First-principles data

Task: estimate the rev-vdW-DF2 on r²SCAN+rVV10 geometries result for the reaction Si-C + H2O → Si-OH + H-C of one molecule with one Si-C bond in hydrogenated amorphous silicon carbonitride (SiCN:H) with 21% H (modelled as Si46N32C26H28) (at one 1.92 Å bond picked as typical, with the attacked Si bonded to 1 H, 1 N and 2 C, and the leaving C to 4 Si at angles of 97°, 111° and 119° to the bond) (remark: not checked against measurements; the glass is a bond-switching model; this glass's gap and easiest reactions may be those of defects).
Answer: encounter complex energy relative to the infinitely separated molecule and glass -0.49 eV

Task: estimate the r²SCAN on r²SCAN+rVV10 geometries result for the reaction B-C + H2 → B-H + H-C of one molecule with one B-C bond in amorphous SiBCN containing 8 atomic percent hydrogen (modeled as Si<sub>28</sub>B<sub>24</sub>N<sub>54</sub>C<sub>8</sub>H<sub>10</sub>) (one representative bond, d(B–C) = 1.57 Å, attacked B bound to 2 N + 1 C, leaving C to 2 B + 2 Si, angles to the bond at C = 108°, 113°, 114°) (remark: not checked against measurements; the glass is a bond-switching model; this glass's gap and easiest reactions may be those of defects).
Answer: encounter complex energy relative to the infinitely separated molecule and glass 0.49 eV

Q: What does r²SCAN on r²SCAN+rVV10 geometries give for the reaction Si-CH3 + H2O → Si-OH + CH4 of one molecule with one Si-CH3 bond in organosilicate glass (SiCOH) with CH3/Si = 2/3 (Si<sub>27</sub>C<sub>18</sub>O<sub>45</sub>H<sub>54</sub> model) (at one 1.83 Å Si–C linkage selected for a low-energy saddle point, target Si bonded to 3 O and 1 C, leaving C to 3 H and 1 Si, with Si–C–X angles of 110°, 111° and 113°) (remark: not checked against measurements; the glass is a bond-switching model)?
A: The encounter complex energy relative to the infinitely separated molecule and glass is -0.26 eV.

Q: What does rev-vdW-DF2 on r²SCAN+rVV10 geometries give for the reaction Si-F + H2 → Si-H + HF of one molecule with one Si-F bond in fluorosilicate glass (SiOF) with 7% F (modelled as Si36F8O68) (at one 1.59 Å bond picked for a low transition state, with the attacked Si bonded to F at 1.59, O at 1.61, O at 1.61 and O at 1.61 Å, and the leaving F to 1 Si) (remark: not checked against measurements; the glass is a bond-switching model)?
A: The encounter complex energy relative to the infinitely separated molecule and glass is -0.11 eV.

Task: estimate the r²SCAN on r²SCAN+rVV10 geometries result for the reaction Si-O + H2 → Si-H + H-O of one molecule with one Si-O bond in amorphous SiOCN containing 11 atomic percent hydrogen (modeled as Si<sub>40</sub>O<sub>40</sub>N<sub>18</sub>C<sub>10</sub>H<sub>14</sub>) (at one 1.68 Å bond picked for a low transition state, with the attacked Si bonded to 2 O, 1 N and 1 C, and the leaving O to 2 Si at an angle of 153° to the bond) (remark: not checked against measurements; the glass is a bond-switching model).
Answer: encounter complex energy relative to the infinitely separated molecule and glass -0.03 eV

Q: What does PBE0-D3(BJ) on r²SCAN+rVV10 geometries give for the reaction Si-O + H2 → Si-H + H-O of one molecule with one Si-O bond in phosphosilicate glass (PSG) with P:Si = 1:8 (Si<sub>32</sub>P<sub>4</sub>O<sub>74</sub> model) (attack on Si bonded to 4 O, cleaving one 1.63 Å bond to O that bridges 2 Si at 156°, site chosen for low product energy) (remark: not checked against measurements; the glass is a bond-switching model)?
A: The encounter complex energy relative to the infinitely separated molecule and glass is 0.21 eV.

Q: What does PBE0-D3(BJ) on r²SCAN+rVV10 geometries give for the reaction Si-O + NH3 → Si-NH2 + H-O of one molecule with one Si-O bond in amorphous Si2N2O (at one 1.63 Å bond picked for a low transition state, with the attacked Si bonded to 3 O and 1 N, and the leaving O to 2 Si at an angle of 120° to the bond) (remark: not checked against measurements; a learned potential made the glass)?
A: The encounter complex energy relative to the infinitely separated molecule and glass is -1.04 eV.

Task: estimate the r²SCAN on r²SCAN+rVV10 geometries result for the reaction Si-N + NH3 → Si-NH2 + H-N of one molecule with one Si-N bond in amorphous-phase Si<sub>4</sub>O<sub>5</sub>N<sub>2</sub> (for one typical Si–N bond of length 1.76 Å, Si bound to 3 O and 1 N, departing N bound to 3 Si, Si–N–Si angles of 111° and 119° to this bond) (remark: not checked against measurements; a learned potential made the glass).
Answer: encounter complex energy relative to the infinitely separated molecule and glass 0.19 eV

Q: What does PBE0-D3(BJ) on r²SCAN+rVV10 geometries give for the reaction Si-H + HBr → Si-Br + H2 of one molecule with one Si-H bond in SiN:H (amorphous, H content 20 at.%, model Si<sub>44</sub>N<sub>62</sub>H<sub>26</sub>) (cleavage of one typical 1.47 Å bond between the attacked Si (bonded to 1 H, 3 N) and H (bonded to 1 Si)) (remark: not checked against measurements; the glass is a bond-switching model)?
A: The encounter complex energy relative to the infinitely separated molecule and glass is 0.36 eV.

Q: What does r²SCAN on r²SCAN+rVV10 geometries give for the reaction Si-C + H2O → Si-OH + H-C of one molecule with one Si-C bond in organosilicate glass (SiCOH) with 25% of its bridges as Si-CH<sub>2</sub>-Si (Si<sub>32</sub>C<sub>16</sub>O<sub>48</sub>H<sub>32</sub> model) (at one 1.84 Å Si–C linkage selected for a low-energy saddle point, target Si bonded to 2 O and 2 C, leaving C to 2 H and 2 Si, with Si–C–X angles of 105°, 113° and 122°) (remark: not checked against measurements; the glass is a bond-switching model)?
A: The encounter complex energy relative to the infinitely separated molecule and glass is -0.27 eV.

Task: estimate the rev-vdW-DF2 on r²SCAN+rVV10 geometries result for the reaction Si-O + H2O → Si-OH + H-O of one molecule with one Si-O bond in amorphous SiO_x (x = 1.5) in a supercell of composition Si<sub>44</sub>O<sub>66</sub> (attack on Si bonded to 3 O and 1 Si, at one 1.64 Å bond chosen for a low-energy TS, the leaving O linking 2 Si at 141°) (remark: not checked against measurements; the glass is a bond-switching model).
Answer: encounter complex energy relative to the infinitely separated molecule and glass -0.36 eV

Q: What does PBE0-D3(BJ) on r²SCAN+rVV10 geometries give for the reaction Ta-O + H2O → Ta-OH + H-O of one molecule with one Ta-O bond in amorphous-phase Ta<sub>2</sub>O<sub>5</sub> (at a typical Ta–O–Ta linkage of 141°, breaking bond 1.81 Å, target Ta bonded to 5 O, leaving O to 2 Ta) (remark: not checked against measurements; a learned potential made the glass; other bonds change too; the search is unsure in glasses with a metal)?
A: The encounter complex energy relative to the infinitely separated molecule and glass is -0.17 eV.